First-principles data

We ran harmonic transition-state theory on RPBE//rev-vdW-DF2 on the reaction Hf(HCl)Cp(NH)Cl2* → HfCp(NH)Cl2* + HCl* on Hf/N-terminated HfN(100) (remark: an adsorbate's ring lies on the surface, and has nearly left its metal; the barrier may be far too high, as the path may not begin at the reactant's lowest pose; only an estimate, as no saddle converged; a reactant or product has no intact minimum) and found that its log10(k_1/s⁻¹), forward step, T = 200 °C is 11.1, its log10(k_1/s⁻¹), forward step, T = 300 °C is 11.3 and its log10(k_1/s⁻¹), forward step, T = 400 °C is 11.5.

We ran r²SCAN+rVV10 on rescaled r²SCAN geometries on B trapped at a vacancy of N in Ta4N5 (I4/m, No. 87) (energetically most favorable N site) (remark: not checked against measurements) and found that its log10 of the vacancy-to-host-atom ratio at which half of the boron is trapped at 100 °C is -50.6, its log10 of the vacancy-to-host-atom ratio at which half of the boron is trapped at 400 °C is -28.0 and its log10 of the vacancy-to-host-atom ratio at which half of the boron is trapped at 800 °C is -17.5.

We ran HSE06 (relaxed in HSE06) on interstitial H in amorphous In-Sn-Zn oxide (In:Sn:Zn = 1:1:1) (150-atom sample no. 3) (remark: a learned potential made the glass; the activation energy is too high, to judge by measurements on In-Ga-Zn oxides) and found that its percolation barrier for migration, referenced to the deepest site, charge +1 is 1.08 eV.

We ran rev-vdW-DF2//r²SCAN+rVV10 on the reaction H(surface) + 1/2 Br2(g) → Br(surface) + 1/2 H2(g) on Ge(100)-(2×1), with one H on each dimer atom, after replacing 4.7 H per nm² by Br (1.28 nm² cell) (remark: r2SCAN+rVV10 missed its lab check on metals) and found that its mean ΔE_rxn from zero up to this coverage is -1.29 eV.

We ran DFT (PBEsol) on the band of the antisymmetric deformation of CH3 bonded to N (mixed with the umbrella of CH3 bonded to N; the higher in wavenumber of 2 such; 16 modes per cell) at the reacting site after the step Ta(NMe2)5 → Ta(NMe2)4* + NMe2* on bare Ru(0001) (1.0 nm² cell) (remark: such values missed their lab check in r2SCAN+rVV10; another conformer than in r2SCAN+rVV10; the product may have lower forms) and found that its mean harmonic wavenumber weighted by IR intensity is 1421 cm⁻¹.

We ran DD-PBE0 on HSE06 geometries on the Al–Zr complex (Al_Hf–Zr_Hf) in m-hafnia (charge 0, spin 1/2, about C1 symmetry, nucleus: Zr with 7 O at 2.05 to 2.42 Å, part of the defect, 4.75 Å from the atom with the most spin) (remark: a lower, rearranged state exists; the isotropic part is numerically unsure by about 3 MHz; the isotropic part lacks core polarization) and found that its ⁹¹Zr Fermi contact term A_iso is 0.06 MHz.

We ran r2SCAN meta-GGA on an O atom (bonded to 2 Ga and 1 Zn; 3.13 Å from the defect) at an O vacancy (charge +2; the missing O was bonded to 2 Ga and 2 Zn; nearest metals Ga at 2.1 Å, Zn at 2.2 Å, Ga at 2.4 Å, Ga at 3.5 Å and Zn at 3.5 Å) in amorphous Ga-Zn oxide (Ga:Zn = 2:1) (remark: such values missed their lab check; a learned potential made the glass; includes a lasting rearrangement of the glass) and found that its ¹⁷O QCC (C_Q) is 5.82 MHz and its electric field gradient asymmetry parameter is 0.23.

When substitutional Fe on the Al site in sapphire (aluminum oxide) (orientation-averaged, defect charge +1, spin moment 2 μ_B, neglecting scattering by free electrons and holes) is calculated with r²SCAN + T-matrix and Boltzmann transport (remark: this method missed its lab check on dopants that give free carriers; the defect's scattering is probably a little low; leaves out scattering by the defect's spin or reorientation; the change in the bonds probably reaches beyond the atoms calculated), the lattice thermal conductivity at room temperature for a defect concentration of 1 × 10¹⁷ cm⁻³ is 39.5 W/m·K, the lattice thermal conductivity at room temperature for a defect concentration of 1 × 10¹⁸ cm⁻³ is 39.5 W/m·K, the κ_L at room temperature with 1 × 10¹⁹ defects/cm³ is 39.0 W/m·K, the lattice thermal conductivity (LTC) with 1 × 10^20 defects/cm^3 at room temperature is 35.5 W/m·K and the κ_lat(300 K) at a defect concentration of 1×10²¹ cm⁻³ is 23.4 W/m·K.

When the reaction F* + SiF3* → SiF4 (ligand's removal by a reducing agent's fragment; following SiF4 → SiF3* + F*; the grafted Si is bonded to one Al of the surface) on bare Al(111) surface (periodic surface cell, 1.10 nm²) is calculated with r²SCAN+rVV10 (remark: the reference surface isn't in its lowest form), the ZPE correction to E_a is -0.02 eV.

We ran r2SCAN meta-GGA on an O atom (bonded to 2 Ga; to 3 Ga without the defect; 3.70 Å from the defect) at interstitial H (charge -1; as a hydroxyl; nearest metals Ga at 2.4 Å, Ga at 2.5 Å, Ga at 2.5 Å, Ga at 2.6 Å and Zn at 2.6 Å) in amorphous gallium zinc oxide with an atomic Ga:Zn ratio of 5:1 (remark: not checked against measurements; a learned potential made the glass; metals trap two of the electrons; includes a lasting rearrangement of the glass; without the cell's charged background, about 0.2 eV higher per unit of positive charge; with the core hole its sign may differ) and found that its initial-state ΔBE(O 1s) vs. the O mean in the defect-free film is -0.73 eV and its O 1s binding energy shift in the initial-state approximation, relative to the same atom without the defect is -0.43 eV.

We ran rev-vdW-DF2 on adsorbed MoO2Cl2 on Si-terminated Mo3Si(110) carrying 14.8 pre-adsorbed H per nm² (cell cross-section 1.35 nm^2) (remark: the layer rearranges into a higher form than its reference, and a lower one may exist; an adsorbed state may be short-lived) and found that its longest molybdenum-oxygen bond length in the adsorbate is 2.08 Å.

We ran HSE06 hybrid DFT on the S–O complex (S_O–O_i) in α-quartz silicon dioxide (most favourable atomic arrangement for each defect charge) (remark: not checked against measurements) and found that its formation energy relative to the unstrained crystal at -1.5% hydrostatic volume strain, defect charge 0 is 124 meV, its formation energy relative to the unstrained crystal at +1.5% hydrostatic volume strain, defect charge 0 is -120 meV, its formation energy at -2% (001) biaxial strain relative to the unstrained crystal, q = 0 is 266 meV, its formation energy at +2% (001) biaxial strain relative to the unstrained crystal, q = 0 is -250 meV, its ΔE_form (-1% strain, uniaxial stress ∥ [100], q = 0, most stable orientation) is 58 meV and its ΔE_form (+1% strain, uniaxial stress ∥ [100], q = 0, most stable orientation) is -76 meV.

When the band of the antisymmetric deformation of GeH3 bonded to Ge (2 modes per cell) at the reacting site after the step GeH4(g) + Cl* → GeH3* + HCl(g) (at a surface Ge atom next to Si) on Si(001)(2×1)-Cl (supercell cross-section 2.4 nm²) is calculated with r²SCAN+rVV10 (remark: not checked against measurements; the product may have lower forms), the infrared intensity I_⊥ (per cell, field perpendicular to the surface plane) is 0.3 km/mol.

We ran harmonic transition-state theory on RPBE//rev-vdW-DF2 on SiH3CH3* → SiH2CH3* + H* on the Si-terminated NbSi2(10-12) surface with 7.8 CH3O/nm² preadsorbed (cell cross-section 1.53 nm^2) (remark: the surface itself rearranges; the layer rearranges into a higher form than its reference, and a lower one may exist; the barrier may be far too high, as the top wasn't joined to the reactant; no saddle, as the path falls straight to the products) and found that its log10 of the probability of reaction per impinging gas molecule at 300 °C, provided the layer does not block it is -24.6.

We ran HSE06 on r²SCAN geometries on an O atom (bonded to 1 In and 2 Ga; 3.02 Å from the defect) at interstitial H (charge -1; as H on metal; nearest metals Ga at 1.6 Å, Zn at 1.8 Å, Ga at 3.1 Å, In at 3.2 Å and Ga at 3.3 Å) in non-crystalline In–Ga–Zn oxide with [In]:[Ga]:[Zn] = 1:3:2 (remark: such values missed their lab check; a learned potential made the glass; usually not the lowest form at this charge) and found that its ¹⁷O QCC (C_Q) is 4.88 MHz.

When Nb diffusing by the vacancy mechanism in zirconium (P63/mmc, No. 194) (substitutional on the Zr site, paired with V_Zr) is calculated with r2SCAN meta-GGA, the magnetic moment of the niobium atom in the minimum-energy configuration is 0 μB, the relaxation volume Ω_rel of the lowest-energy state is -15.9 Å3 and the nearest niobium-zirconium separation in the lowest-energy state is 3.11 Å.

When an In atom (with a share of the trapped electrons; neighbours O at 2.14, 2.19, 2.25 and 2.58 Å; H at 2.10 Å; nearest metal Ga at 2.63 Å; 1.72 Å from the defect) at an O vacancy holding one H (charge -1; as H on metal; the missing O was bonded to 1 In and 2 Ga; nearest metals In at 1.7 Å, Ga at 1.9 Å, Ga at 1.9 Å, Ga at 3.2 Å and Ga at 3.6 Å) in non-crystalline In–Ga–Zn oxide with [In]:[Ga]:[Zn] = 1:4:1 is calculated with LAK on r²SCAN geometries (remark: such values missed their lab check, which had only other elements; a learned potential made the glass; metals trap two of the electrons, and in HSE06 such forms are almost never as stable as charge +1), the ¹¹⁵In quadrupole coupling C_Q (eQV_zz/h) is 221 MHz and the electric field gradient asymmetry parameter is 0.73.

We ran r2SCAN meta-GGA on the Cu-F pair (Cu on Mo's site and F off-centre on a vacant Mo site) in molybdenum (Im-3m, No. 229) (supercell with 108 lattice sites) (remark: not checked against measurements; may include binding to the vacancy beside F; the interaction reaches far, so further shells and periodic images may matter; only an order of magnitude, with no vibrational entropy) and found that its log10 of the equilibrium association constant K = [XY]/([X][Y]) in dilute solution at 100 °C (pair and free-solute concentrations per host atom) is 8.1 and its log10 of the equilibrium association constant K = [XY]/([X][Y]) in dilute solution at 400 °C (pair and free-solute concentrations per host atom) is 4.8.

When the F–F complex (F_O–F_O) in C-type yttria (charge +1, spin 1/2, about C1 symmetry, nucleus: Y with 4 O at 2.19 to 2.30 Å and 2 F at 2.32 to 2.42 Å, with the most spin) is calculated with HSE06 hybrid DFT (remark: this charge is never the stable one), the local spin population from Voronoi analysis is 0.147 electrons, the s-orbital spin population in the atom's PAW sphere is 0.010 electrons, the site-projected net spin of p character (PAW sphere) is 0.032 electrons, the d contribution to the site's PAW-sphere spin magnetisation is 0.064 electrons and the f-electron spin density integrated over the atomic PAW sphere is 0.004 electrons.

We ran r2SCAN meta-GGA on Br trapped at a vacancy in Cu (Fm-3m) (Br next to 12 Cu, including the vacancy's formation, Br taken from HBr with release of H2) (remark: not checked against measurements) and found that its solution energy without ZPE correction is 2.74 eV and its heat of solution with zero-point correction is 2.73 eV.

We ran HSE06 on r²SCAN geometries on an In atom (bonded to 5 O; 2.40 Å from the defect) at an O vacancy (charge +2; the missing O was bonded to 3 In and 1 Zn; nearest metals In at 2.0 Å, Zn at 2.3 Å, In at 2.4 Å, In at 2.7 Å and In at 3.5 Å) in amorphous indium zinc oxide with an atomic In:Zn ratio of 1:3 (remark: such values missed their lab check, which had only other elements; a learned potential made the glass; includes a lasting rearrangement of the glass) and found that its ¹¹⁵In quadrupole coupling C_Q (eQV_zz/h) is 274 MHz.

We ran HSE06 on r²SCAN geometries on an O atom (bonded to 3 Ga at 1.88 to 1.91 Å) in amorphous indium gallium oxide with an atomic In:Ga ratio of 1:5 (pristine, quenched model 8) (remark: such values missed their lab check; a learned potential made the glass) and found that its ¹⁷O QCC (C_Q) is 5.95 MHz.

We ran r²SCAN ΔSCF on r²SCAN+rVV10 geometries on a Si atom (in SiH3; bonded to 3 H, and to O and 2 Cu of the surface) of reacted Si2H6 (split into SiH3 (on Cu and O) and SiH3 (on Cu)) on clean (111)-oriented Cu2O surface (adsorbed at an areal density of 0.81/nm²) (remark: its lab check passed, but had no case like this; another termination may be more stable; the surface is metastable, as it has a lower form; includes a rearrangement of the slab; other products may be lower) and found that its Si 2p3/2 core ionization energy (relative to the vacuum level of the surface with no adsorbate, calibrated using one experimental peak) is 106.66 eV.

When the adjacent Nb_Mo–O_Se complex in free-standing monolayer 2H-MoSe2 is calculated with HSE06 hybrid DFT (remark: not checked against measurements), the complex binding energy (neutral pair from neutral constituents, positive means attraction) is 0.38 eV.